DFT results

Crystal; Case; Theory; Remark; Adsorption energy (negative if bound) [eV]
SiH3(NMe2) adsorbed on α-cristobalite SiO2(101) with 4.9 single silanols per nm²; coverage 0.61 per nm², intact; HSE06-D3//r²SCAN+rVV10; the same calculation in r2SCAN+rVV10 missed its lab check; -0.78